Formula  Space group  System  Functional  Remark  Result
alpha-Al2O3  R-3c  F on O's site, charge 0, spin 1/2, about C2 symmetry, nucleus: F with 2 Al at 1.78 Å, part of the defect, 2.5 Å from the atom with the most spin  HSE06  this charge is never the stable one; in a test radical the isotropic part was over 25% off the all-electron value  principal value of A(¹⁹F) with the smallest magnitude 1975 MHz; principal value of A(¹⁹F) with the second-largest magnitude 1982 MHz; ¹⁹F hyperfine A-tensor eigenvalue with the largest absolute value 2363 MHz; core-polarisation correction to a_iso(¹⁹F) -43.8 MHz
β-gallium(III) oxide  C2/m, #12  Ga interstitial, overall spin moment 0 μB when the defect charge is +3, 1 μB when it is +2  HISS  one charge is never the lowest (negative U); such values missed their lab check  Franck–Condon shift dFC in charge state +3, from the geometry of charge state +2 1.84 eV; Huang–Rhys factor for lattice relaxation after the charge-state change +2 → +3, evaluated in charge state +3 47; 1D effective phonon energy ħΩ, charge +3, +3/+2 CCD 36 meV; 1D effective phonon energy ħΩ, charge +2, +3/+2 CCD 39 meV
Pca2₁ ZrO₂ with 6.25% Al on cation sites, compensated by vacancies on 1.56% of O sites  -  biaxially strained (0%) (001) film, single Zr₃₀Al₂O₆₃ SQS, coherent polarization reversal by exchange of the polar and nonpolar spacer layers  r2SCAN  not checked against measurements  energy barrier for polarization reversal 21.3 meV per formula unit; energy difference between the reversed and initial states at fixed dopant positions 18.2 meV per formula unit; Ps along c (ΔP/2) 37.1 μC/cm²
zinc-blende gallium arsenide  -  Ru at the Ga position, overall spin moment 1 μB when the defect charge is 0, 2 μB when it is -1  r2SCAN  the spin is unsure; such barriers missed their lab check, and real ones can be far lower  ΔEb for electron capture, q = 0 (classical, from potential energy curves along the configuration coordinate) 0.03 eV; Marcus barrier for electron capture in charge state 0 0.03 eV; activation barrier for capture of a hole at charge -1, Marcus model 1.18 eV
elementary step SiH₂CH₂CHCH₂* → SiHCH₂CHCH₂* + H* at the Ni/Si-terminated (111) surface of NiSi  -  -  rev-vdW-DF2  this method missed its lab check; the barrier may be too low, as DFT didn't follow the whole path  ETS − EIS, with the adsorbed reactant as initial state 0.42 eV
exit-channel complex of the gas-phase MoF₅ + SiH₄ → Mo(SiH₃)F₄ + HF silylation  -  spin multiplicity 2  ωB97X-D3(BJ)  -  H-F bond distance (bond that forms during the reaction) 0.94 Å; H-F Mayer bond order (bond formed by the reaction) 0.92
pristine W(110)  -  intact adsorbed EtCOOH, coverage = 0.88/nm2  r²SCAN on r²SCAN+rVV10 geometries  -  adsorbate-modified work function 4.18 eV
gas-phase ion-pair formation e⁻ + Et2S → CH3CH2SCH2⁺ + CH3⁻ + e⁻  -  parent molecule: diethyl sulfide  r²SCAN-D4//ωB97X-D3(BJ)  not checked against measurements  thermochemical threshold Eth(0 K) 10.16 eV
a free-standing (100) film of 6 cation layers cut from monoclinic (P21/c) Hf0.5Zr0.5O2  -  Hf and Zr in alternate planes, with 2 H2O taken up on each face per 27 Å² cell  r²SCAN+rVV10  not checked against measurements  CN_eff (cation layer 1 from the surface, two-face average) 6.6; CN_eff (cation layer 2 from the surface, two-face average) 6.7; CN_eff (cation layer 3 from the surface, two-face average) 6.8
on-surface decomposition Al(N(CH₃)₂)* → Al* + N(CH₃)₂* over Al/Ir-terminated IrAl(110)  -  -  optB88-vdW//rev-vdW-DF2  this method puts whole depositions too far uphill  reaction energy E_rxn, non-interacting separate adsorbates 0.90 eV
(0001) surface of 4H-SiC with every top-layer Si atom terminated by a single OH  -  Al atom (bonded to 3 Cl, and to 3 O of the surface) of intact adsorbed AlCl3, coverage = 1.02/nm2  HSE06 ΔSCF on r²SCAN+rVV10 geometries  its lab check passed, but had no case like this; an idealized termination; its calibration, in a metal, may not carry over  Al 2p3/2 XPS peak position on a binding-energy scale zeroed at the adsorbate-free surface's vacuum level and calibrated with one measured line 79.75 eV
alpha-quartz SiO2  P3221  F on O's site next to interstitial H, charge -1, spin 1/2, about C1 symmetry, nucleus: O with 2 Si at 1.59 to 1.71 Å, 3.02 Å from the atom with the most spin  HSE06  this charge is never the stable one  p-orbital spin population in the atom's PAW sphere 0.012 electrons
Ir (iridium)  Fm-3m, #225  free-standing (110) nanofilm (thickness 1.09 nm), 8-atomic-layer slab, ordered N adsorption on the top side at a coverage of 9.5 × 10¹⁴ atoms/cm²  RPBE on rescaled r²SCAN geometries  -  DOS at EF per conductor atom 1.24 states/(eV atom)
the second intermediate in the aqueous cleavage of the Si-N bond of Si(NH2)2-NH in the ring Si(NH2)2NH(SiH2NH) (a cluster model of silicon nitride) by water (helped by H3PO4)  -  3 further explicit waters, etchant at 1 mol/L, associative path; at this point: adduct  ωB97M-V/SMD//B3LYP-D4  -  Si(central)–N(leaving) Wiberg index 0.39; charge of the central Si in Knizia's intrinsic atomic orbital scheme 1.74 e; leaving N atom charge (IAO) -0.95 e; Wiberg bond index of the newly formed Si–O bond 0.67
amorphous oxide with a metal composition of In:Ga:Zn = 2:2:1  -  O atom (bonded to 1 In and 2 Ga; 3.57 Å from the defect) at interstitial H (charge +1; as a hydroxyl; nearest metals Zn at 2.4 Å, Zn at 2.6 Å, In at 2.7 Å, In at 2.7 Å and In at 2.8 Å)  LAK on r²SCAN geometries  such values missed their lab check; a learned potential made the glass  electric quadrupole coupling constant C_Q of the O-17 nucleus 4.95 MHz
antipolar orthorhombic (Pbca) HfO2 with Ce on 12.5% of the cation sites, with the dopants filling adjacent cation planes in turn, normal to the polar phase's c axis  -  fully relaxed Hf₂₈Ce₄O₆₄ supercell  HSE06 on r²SCAN+rVV10 geometries  not checked against measurements  energy relative to the polar o-phase (Pca2_1) -8.1 meV per formula unit